crystal, space group, system, functional, result
HfTaSe4, P2/m, "sheet, 2 layers", LDA, work function 4.97 eV
Ta2W2CN3, Fmm2, -, MACE-MPA-0 (machine-learned potential), mean atomic volume 10.4 Å^3/atom